tetragonal Ba$_{2}$O(101) surface [P4/nmm, No. 129] was studied in RPBE, where its adsorption energy of Cl by RPBE equals -2.98 eV.